| crystal | case | method | remark | result |
|---|---|---|---|---|
| gas-phase reaction Ni(Me-amd)2 + H2O → Ni(OH)(Me-amd) + HMe-amd | Me-amd: N,N'-dimethylacetamidinato | transition-state theory on PBE0-D3(BJ) | not checked against measurements; the saddle lies below the separated products; the products need a change of spin; the barrier from the reactants' complex may be much higher | base-10 logarithm of the per-molecule reaction rate in s⁻¹ at 200 °C and p(co-reactant) = 100 Pa 0.4; base-10 logarithm of the per-molecule reaction rate in s⁻¹ at 300 °C and p(co-reactant) = 100 Pa 0.9; base-10 logarithm of the per-molecule reaction rate in s⁻¹ at 400 °C and p(co-reactant) = 100 Pa 1.2 |
| gas-phase reaction SiMeCl3 + NH3 → SiCl3(NH2) + CH4 | - | transition-state theory on ωB97M-V//PBE0-D3(BJ) | not checked against measurements; the barrier from the reactants' complex may be much higher | base-10 logarithm of the per-molecule reaction rate in s⁻¹ at 200 °C and p(co-reactant) = 100 Pa -20.5; base-10 logarithm of the per-molecule reaction rate in s⁻¹ at 300 °C and p(co-reactant) = 100 Pa -16.5; base-10 logarithm of the per-molecule reaction rate in s⁻¹ at 400 °C and p(co-reactant) = 100 Pa -13.7 |
| gas-phase reaction Te(iPr)2 + NH3 → Te(iPr)(NH2) + C3H8 | - | transition-state theory on CCSD(T)//PBE0-D3(BJ) | not checked against measurements; the barrier from the reactants' complex may be much higher | base-10 logarithm of the per-molecule reaction rate in s⁻¹ at 200 °C and p(co-reactant) = 100 Pa -25.4; base-10 logarithm of the per-molecule reaction rate in s⁻¹ at 300 °C and p(co-reactant) = 100 Pa -20.5; base-10 logarithm of the per-molecule reaction rate in s⁻¹ at 400 °C and p(co-reactant) = 100 Pa -17.0 |
| the gas-phase reaction Se(OtBu)2 + NH3 → Se(NH2)(OtBu) + tBuOH | - | transition-state theory on r2SCAN-D4//ωB97M-V | not checked against measurements; the barrier from the reactants' complex may be much higher | base-10 logarithm of the per-molecule reaction rate in s⁻¹ at 200 °C and p(co-reactant) = 100 Pa -12.7; base-10 logarithm of the per-molecule reaction rate in s⁻¹ at 300 °C and p(co-reactant) = 100 Pa -10.1; base-10 logarithm of the per-molecule reaction rate in s⁻¹ at 400 °C and p(co-reactant) = 100 Pa -8.2 |
| gas-phase reaction Rh(Me-amd)3 + H2 → RhH(Me-amd)2 + HMe-amd | Me-amd: N,N'-dimethylacetamidinato | transition-state theory on PBE0-D3(BJ) | not checked against measurements; oxidative addition wasn't searched | base-10 logarithm of the per-molecule reaction rate in s⁻¹ at 200 °C and p(co-reactant) = 100 Pa -6.5; base-10 logarithm of the per-molecule reaction rate in s⁻¹ at 300 °C and p(co-reactant) = 100 Pa -4.6; base-10 logarithm of the per-molecule reaction rate in s⁻¹ at 400 °C and p(co-reactant) = 100 Pa -3.3 |
| the gas-phase reaction Mn(iPr-amd)2 + NH3 → Mn(NH2)(iPr-amd) + HiPr-amd | iPr-amd: N,N'-diisopropylacetamidinato | transition-state theory on ωB97M-V//PBE0-D3(BJ) | not checked against measurements; the saddle lies below the separated products; the reactants first form a complex; the barrier from the reactants' complex may be much higher | base-10 logarithm of the per-molecule reaction rate in s⁻¹ at 200 °C and p(co-reactant) = 100 Pa -0.6; base-10 logarithm of the per-molecule reaction rate in s⁻¹ at 300 °C and p(co-reactant) = 100 Pa 1.3; base-10 logarithm of the per-molecule reaction rate in s⁻¹ at 400 °C and p(co-reactant) = 100 Pa 2.1 |
| gas-phase reaction HfEt4 + H2S → HfEt3(SH) + C2H6 | - | transition-state theory on CCSD(T)//PBE0-D3(BJ) | not checked against measurements; the barrier from the reactants' complex may be much higher | base-10 logarithm of the per-molecule reaction rate in s⁻¹ at 200 °C and p(co-reactant) = 100 Pa 0.4; base-10 logarithm of the per-molecule reaction rate in s⁻¹ at 300 °C and p(co-reactant) = 100 Pa 0.6; base-10 logarithm of the per-molecule reaction rate in s⁻¹ at 400 °C and p(co-reactant) = 100 Pa 0.8 |
| gas-phase reaction AsH3 + H2O → AsH2(OH) + H2 | - | transition-state theory on PBE0-D3(BJ) | not checked against measurements; the barrier from the reactants' complex may be much higher | base-10 logarithm of the per-molecule reaction rate in s⁻¹ at 200 °C and p(co-reactant) = 100 Pa -22.6; base-10 logarithm of the per-molecule reaction rate in s⁻¹ at 300 °C and p(co-reactant) = 100 Pa -18.1; base-10 logarithm of the per-molecule reaction rate in s⁻¹ at 400 °C and p(co-reactant) = 100 Pa -14.9 |
| gas-phase reaction TiCp(NMe2)3 + H2O → Ti(NMe2)3(OH) + CpH | - | transition-state theory on ωB97M(2)//PBE0-D3(BJ) | not checked against measurements; the barrier from the reactants' complex may be much higher | base-10 logarithm of the per-molecule reaction rate in s⁻¹ at 200 °C and p(co-reactant) = 100 Pa -8.9; base-10 logarithm of the per-molecule reaction rate in s⁻¹ at 300 °C and p(co-reactant) = 100 Pa -7.0; base-10 logarithm of the per-molecule reaction rate in s⁻¹ at 400 °C and p(co-reactant) = 100 Pa -5.6 |
| the gas-phase reaction RuCl3 + SiH4 → RuHCl2 + SiH3Cl | - | transition-state theory on PBE0-D3(BJ) | not checked against measurements; the reactants first form a complex; oxidative addition wasn't searched | base-10 logarithm of the per-molecule reaction rate in s⁻¹ at 200 °C and p(co-reactant) = 100 Pa 5.5; base-10 logarithm of the per-molecule reaction rate in s⁻¹ at 300 °C and p(co-reactant) = 100 Pa 5.1; base-10 logarithm of the per-molecule reaction rate in s⁻¹ at 400 °C and p(co-reactant) = 100 Pa 4.7 |
| gas-phase reaction Sr(iPr-amd)2 + H2O → Sr(OH)(iPr-amd) + HiPr-amd | iPr-amd: N,N'-diisopropylacetamidinato | transition-state theory on ωB97M(2)//PBE0-D3(BJ) | not checked against measurements; the saddle lies below the separated products; the reactants first form a complex; the barrier from the reactants' complex may be much higher | base-10 logarithm of the per-molecule reaction rate in s⁻¹ at 200 °C and p(co-reactant) = 100 Pa 5.4; base-10 logarithm of the per-molecule reaction rate in s⁻¹ at 300 °C and p(co-reactant) = 100 Pa 6.2; base-10 logarithm of the per-molecule reaction rate in s⁻¹ at 400 °C and p(co-reactant) = 100 Pa 6.7 |
| gas-phase reaction Rh(iPr-amd)(chd) + H2 → RhH(chd) + HiPr-amd | chd: 1,3-cyclohexadiene, iPr-amd: N,N'-diisopropylacetamidinato | transition-state theory on PBE0-D3(BJ) | not checked against measurements; the saddle lies below the separated products; oxidative addition wasn't searched | base-10 logarithm of the per-molecule reaction rate in s⁻¹ at 200 °C and p(co-reactant) = 100 Pa -4.6; base-10 logarithm of the per-molecule reaction rate in s⁻¹ at 300 °C and p(co-reactant) = 100 Pa -1.8; base-10 logarithm of the per-molecule reaction rate in s⁻¹ at 400 °C and p(co-reactant) = 100 Pa -0.3 |
| gas-phase reaction P(OMe)3 + H2O → P(OH)(OMe)2 + MeOH | - | transition-state theory on ωB97M(2)//PBE0-D3(BJ) | not checked against measurements; the barrier from the reactants' complex may be much higher | base-10 logarithm of the per-molecule reaction rate in s⁻¹ at 200 °C and p(co-reactant) = 100 Pa -15.8; base-10 logarithm of the per-molecule reaction rate in s⁻¹ at 300 °C and p(co-reactant) = 100 Pa -12.7; base-10 logarithm of the per-molecule reaction rate in s⁻¹ at 400 °C and p(co-reactant) = 100 Pa -10.5 |
| gas-phase reaction Ru(iPr-amd)2 + H2O → Ru(OH)(iPr-amd) + HiPr-amd | iPr-amd: N,N'-diisopropylacetamidinato | transition-state theory on r2SCAN-D4//PBE0-D3(BJ) | not checked against measurements; the saddle lies below the separated products; the barrier from the reactants' complex may be much higher | base-10 logarithm of the per-molecule reaction rate in s⁻¹ at 200 °C and p(co-reactant) = 100 Pa -0.2; base-10 logarithm of the per-molecule reaction rate in s⁻¹ at 300 °C and p(co-reactant) = 100 Pa 1.6; base-10 logarithm of the per-molecule reaction rate in s⁻¹ at 400 °C and p(co-reactant) = 100 Pa 2.8 |
| gas-phase reaction CoCl2 + H2 → CoHCl + HCl | - | transition-state theory on ωB97M(2)//PBE0-D3(BJ) | not checked against measurements; the saddle lies below the separated products; oxidative addition wasn't searched | base-10 logarithm of the per-molecule reaction rate in s⁻¹ at 200 °C and p(co-reactant) = 100 Pa -9.5; base-10 logarithm of the per-molecule reaction rate in s⁻¹ at 300 °C and p(co-reactant) = 100 Pa -6.9; base-10 logarithm of the per-molecule reaction rate in s⁻¹ at 400 °C and p(co-reactant) = 100 Pa -5.0 |
| gas-phase reaction MoOBr4 + SiH4 → Mo(O)HBr3 + SiH3Br | - | transition-state theory on CCSD(T)//PBE0-D3(BJ) | not checked against measurements | base-10 logarithm of the per-molecule reaction rate in s⁻¹ at 200 °C and p(co-reactant) = 100 Pa -6.1; base-10 logarithm of the per-molecule reaction rate in s⁻¹ at 300 °C and p(co-reactant) = 100 Pa -4.6; base-10 logarithm of the per-molecule reaction rate in s⁻¹ at 400 °C and p(co-reactant) = 100 Pa -3.5 |
| the gas-phase reaction GeF4 + NH3 → GeF3(NH2) + HF | - | transition-state theory on ωB97M-V//PBE0-D3(BJ) | not checked against measurements; the barrier from the reactants' complex may be much higher | base-10 logarithm of the per-molecule reaction rate in s⁻¹ at 200 °C and p(co-reactant) = 100 Pa -1.3; base-10 logarithm of the per-molecule reaction rate in s⁻¹ at 300 °C and p(co-reactant) = 100 Pa -0.5; base-10 logarithm of the per-molecule reaction rate in s⁻¹ at 400 °C and p(co-reactant) = 100 Pa 0.0 |
| gas-phase reaction SiMe3(OMe) + H2O → SiMe2(OH)(OMe) + CH4 | - | transition-state theory on ωB97M-V//PBE0-D3(BJ) | not checked against measurements; the barrier from the reactants' complex may be much higher | base-10 logarithm of the per-molecule reaction rate in s⁻¹ at 200 °C and p(co-reactant) = 100 Pa -17.8; base-10 logarithm of the per-molecule reaction rate in s⁻¹ at 300 °C and p(co-reactant) = 100 Pa -14.3; base-10 logarithm of the per-molecule reaction rate in s⁻¹ at 400 °C and p(co-reactant) = 100 Pa -11.9 |
| gas-phase reaction Al(OEt)3 + H2O → Al(OH)(OEt)2 + EtOH | - | transition-state theory on ωB97M-V//PBE0-D3(BJ) | not checked against measurements; the saddle lies below the separated products; the reactants first form a complex; the barrier from the reactants' complex may be much higher | base-10 logarithm of the per-molecule reaction rate in s⁻¹ at 400 °C and p(co-reactant) = 100 Pa 6.6 |
| gas-phase reaction SiH3(NEt2) + H2O → SiH2(NEt2)(OH) + H2 | - | transition-state theory on PBE0-D3(BJ) | not checked against measurements; the barrier from the reactants' complex may be much higher | base-10 logarithm of the per-molecule reaction rate in s⁻¹ at 200 °C and p(co-reactant) = 100 Pa -11.3; base-10 logarithm of the per-molecule reaction rate in s⁻¹ at 300 °C and p(co-reactant) = 100 Pa -9.0; base-10 logarithm of the per-molecule reaction rate in s⁻¹ at 400 °C and p(co-reactant) = 100 Pa -7.4 |
| gas-phase reaction WO2Br2 + H2 → WO2HBr + HBr | - | transition-state theory on r2SCAN-D4//PBE0-D3(BJ) | not checked against measurements | base-10 logarithm of the per-molecule reaction rate in s⁻¹ at 200 °C and p(co-reactant) = 100 Pa -11.5; base-10 logarithm of the per-molecule reaction rate in s⁻¹ at 300 °C and p(co-reactant) = 100 Pa -8.8; base-10 logarithm of the per-molecule reaction rate in s⁻¹ at 400 °C and p(co-reactant) = 100 Pa -6.9 |
| gas-phase reaction SiBr4 + H2O → SiBr3(OH) + HBr | - | transition-state theory on ωB97M-V//PBE0-D3(BJ) | not checked against measurements; the barrier from the reactants' complex may be much higher | base-10 logarithm of the per-molecule reaction rate in s⁻¹ at 200 °C and p(co-reactant) = 100 Pa -5.8; base-10 logarithm of the per-molecule reaction rate in s⁻¹ at 300 °C and p(co-reactant) = 100 Pa -4.3; base-10 logarithm of the per-molecule reaction rate in s⁻¹ at 400 °C and p(co-reactant) = 100 Pa -3.2 |
| gas-phase reaction CuCp2 + H2O → CuCp(OH) + CpH | - | transition-state theory on ωB97M(2)//PBE0-D3(BJ) | not checked against measurements; the saddle lies below the separated products; the barrier from the reactants' complex may be much higher | base-10 logarithm of the per-molecule reaction rate in s⁻¹ at 200 °C and p(co-reactant) = 100 Pa -5.0; base-10 logarithm of the per-molecule reaction rate in s⁻¹ at 300 °C and p(co-reactant) = 100 Pa -3.7; base-10 logarithm of the per-molecule reaction rate in s⁻¹ at 400 °C and p(co-reactant) = 100 Pa -2.8 |
| gas-phase reaction ZrCp2Me2 + H2O → ZrCpMe2(OH) + CpH | - | transition-state theory on CCSD(T)//PBE0-D3(BJ) | not checked against measurements; the barrier from the reactants' complex may be much higher | base-10 logarithm of the per-molecule reaction rate in s⁻¹ at 200 °C and p(co-reactant) = 100 Pa -9.3; base-10 logarithm of the per-molecule reaction rate in s⁻¹ at 300 °C and p(co-reactant) = 100 Pa -7.2; base-10 logarithm of the per-molecule reaction rate in s⁻¹ at 400 °C and p(co-reactant) = 100 Pa -5.7 |
| gas-phase reaction Ni(dmap)2 + HF → NiF(dmap) + Hdmap | dmap: 1-dimethylamino-2-propoxo | transition-state theory on ωB97M-V//PBE0-D3(BJ) | not checked against measurements; the saddle lies below the separated products; unsure, as CCSD(T) disagrees; a ground state's spin is unsure; spin-contaminated; the reactants first form a complex; the products need a change of spin; the barrier from the reactants' complex may be much higher | base-10 logarithm of the per-molecule reaction rate in s⁻¹ at 200 °C and p(co-reactant) = 100 Pa 6.1; base-10 logarithm of the per-molecule reaction rate in s⁻¹ at 300 °C and p(co-reactant) = 100 Pa 5.6; base-10 logarithm of the per-molecule reaction rate in s⁻¹ at 400 °C and p(co-reactant) = 100 Pa 5.2 |
| gas-phase reaction As(NEt2)3 + H2O → As(NEt2)2(OH) + HNEt2 | - | transition-state theory on r2SCAN-D4//PBE0-D3(BJ) | not checked against measurements; the barrier from the reactants' complex may be much higher | base-10 logarithm of the per-molecule reaction rate in s⁻¹ at 200 °C and p(co-reactant) = 100 Pa -4.5; base-10 logarithm of the per-molecule reaction rate in s⁻¹ at 300 °C and p(co-reactant) = 100 Pa -3.4; base-10 logarithm of the per-molecule reaction rate in s⁻¹ at 400 °C and p(co-reactant) = 100 Pa -2.6 |
| gas-phase reaction SiPh(OMe)3 + HF → SiF(OMe)3 + C6H6 | - | transition-state theory on PBE0-D3(BJ) | not checked against measurements; the barrier from the reactants' complex may be much higher | base-10 logarithm of the per-molecule reaction rate in s⁻¹ at 200 °C and p(co-reactant) = 100 Pa -10.7; base-10 logarithm of the per-molecule reaction rate in s⁻¹ at 300 °C and p(co-reactant) = 100 Pa -8.5; base-10 logarithm of the per-molecule reaction rate in s⁻¹ at 400 °C and p(co-reactant) = 100 Pa -6.9 |
| the gas-phase reaction MoBr5 + NH3 → MoBr4(NH2) + HBr | - | transition-state theory on r2SCAN-D4//PBE0-D3(BJ) | not checked against measurements; the barrier from the reactants' complex may be much higher | base-10 logarithm of the per-molecule reaction rate in s⁻¹ at 200 °C and p(co-reactant) = 100 Pa -0.6; base-10 logarithm of the per-molecule reaction rate in s⁻¹ at 300 °C and p(co-reactant) = 100 Pa -0.2; base-10 logarithm of the per-molecule reaction rate in s⁻¹ at 400 °C and p(co-reactant) = 100 Pa 0.1 |
| gas-phase reaction Al(OEt)3 + NH3 → Al(NH2)(OEt)2 + EtOH | - | transition-state theory on PBE0-D3(BJ) | not checked against measurements; the saddle lies below the separated products; the reactants first form a complex; the barrier from the reactants' complex may be much higher | base-10 logarithm of the per-molecule reaction rate in s⁻¹ at 200 °C and p(co-reactant) = 100 Pa 4.2; base-10 logarithm of the per-molecule reaction rate in s⁻¹ at 300 °C and p(co-reactant) = 100 Pa 5.0; base-10 logarithm of the per-molecule reaction rate in s⁻¹ at 400 °C and p(co-reactant) = 100 Pa 5.3 |
| gas-phase reaction Mn(EtCp)2 + NH3 → Mn(EtCp)(NH2) + EtCpH | - | transition-state theory on r2SCAN-D4//PBE0-D3(BJ) | not checked against measurements; the functionals disagree widely; a ground state's spin is unsure; the products need a change of spin; the barrier from the reactants' complex may be much higher | base-10 logarithm of the per-molecule reaction rate in s⁻¹ at 200 °C and p(co-reactant) = 100 Pa -14.8; base-10 logarithm of the per-molecule reaction rate in s⁻¹ at 300 °C and p(co-reactant) = 100 Pa -11.8; base-10 logarithm of the per-molecule reaction rate in s⁻¹ at 400 °C and p(co-reactant) = 100 Pa -9.6 |
| gas-phase reaction Nb(OiPr)5 + H2O → Nb(OH)(OiPr)4 + iPrOH | - | transition-state theory on r2SCAN-D4//PBE0-D3(BJ) | not checked against measurements; the saddle lies below the separated products; the reactants first form a complex; the barrier from the reactants' complex may be much higher | base-10 logarithm of the per-molecule reaction rate in s⁻¹ at 200 °C and p(co-reactant) = 100 Pa 4.2; base-10 logarithm of the per-molecule reaction rate in s⁻¹ at 300 °C and p(co-reactant) = 100 Pa 3.7; base-10 logarithm of the per-molecule reaction rate in s⁻¹ at 400 °C and p(co-reactant) = 100 Pa 3.4 |
| the gas-phase reaction GaEt3 + NH3 → GaEt2(NH2) + C2H6 | - | transition-state theory on CCSD(T)//PBE0-D3(BJ) | not checked against measurements; the barrier from the reactants' complex may be much higher | base-10 logarithm of the per-molecule reaction rate in s⁻¹ at 200 °C and p(co-reactant) = 100 Pa -5.3; base-10 logarithm of the per-molecule reaction rate in s⁻¹ at 300 °C and p(co-reactant) = 100 Pa -3.9; base-10 logarithm of the per-molecule reaction rate in s⁻¹ at 400 °C and p(co-reactant) = 100 Pa -2.9 |